First-principles data

Within r2SCAN+rVV10, RuHgAs2 (space group R3m) is found to have a near-Fermi-level density of states (DOS, window half-width ≈ 0.2 eV) of 0.796 states/eV per atom and an average Fermi velocity of 3.769 10⁵ m/s.
Within GGA-PBEsol, zirconium monosilicide (ZrSi) (space group P6_3/mmc) (under biaxial strain of -1.6% in the (0001) plane) is found to have a cell length c of 6.900 Å, a ρ_calc of 5.030 g/cm³, an avg. NN distance rNN of 2.715 Å, a shortest Si nearest-neighbour distance of 2.715 Å, a distance from Si to its farthest first-shell neighbor of 2.715 Å and a lattice strain Δd/d0 of the (0001) planes of 1.436 %. In the lab, unstrained ZrSi (phase not stated) shows a density of 5.5 g/cm³.
Within PET-OMAD-S (machine-learned potential), AgBSn (space group P6_3/mmc) is found to have a cell volume per atom of 17.5 Å3/atom.
GeHf2O6 (space group C2) (under biaxial strain of +1.2% in the (100) plane) was studied in GGA-PBE, where its cell volume per atom equals 21.7 Å3/atom.
Within GGA-PBE, CuPtCo (space group P3m1) (remark: not the ground state) is found to have a net magnetization of 0.00 μB/atom.
NiTaSi2 (space group P4/mmm) was studied in GGA-PBE (remark: doubtful: it includes the strain energy of another functional's geometry), where its ΔEf equals -0.23 eV per atom.
FeCuBaYO5 (space group P4mm) was studied in rSCAN, where its net magnetization equals 0.54 μB/atom.
Within r²SCAN, NbTaN (space group P3m1) (remark: doubtful: it includes the strain energy of another functional's geometry) is found to have a ΔEf of -0.94 eV per atom.
dimanganese arsenide (Mn2As) (space group P4/nmm) (AFM, alternating (110) planes) was studied in r²SCAN, where its near-Fermi-level density of states (DOS, window half-width ≈ 0.2 eV) equals 0.470 states/eV per atom, its spin polarisation in the vicinity of the Fermi level equals 44.48 % and its maximum site-projected spin moment equals 3.640 Bohr magnetons. Measurements on Mn2As (Cu2Sb (C38) type, P4/nmm) find an ordered moment of 3.7 μB (for Mn, 298 K, A site, neutron diffraction).
Within GGA-PBEsol, AlTa8ZrC6 (space group P-6m2) (under biaxial strain of +0.8% in the (0001) plane) is found to have a cell volume per atom of 13.2 Å3/atom.
Within GGA-PBE, HfCe3O8 (space group P4/mmm) (remark: doubtful) is found to have a conduction-band effective mass of 7.39 m_0.
Within GGA-PBE, HgZnSeTe (space group R3m) (-3% uniaxial strain along [0001], other dimensions held) is found to have a frequency of the lowest Γ-point optical mode (negative values denote imaginary frequencies) of 28.41 cm⁻¹.